Computed values

* HfZrN$_2$ (Pmmn): PBEsol (remark: without LO-TO splitting) maximum zone-center phonon frequency (no LO-TO splitting) 537 cm^-1